Simulation summary

RbAgH<sub>2</sub>I<sub>4</sub> (I222) by r²SCAN → computed band gap 3.45 eV